Calculated properties

| Compound | Symmetry | Functional | Smallest interatomic separation [angstrom] |
|---|---|---|---|
| AlInGa4As6 | Cm | PBEsol | 2.436 |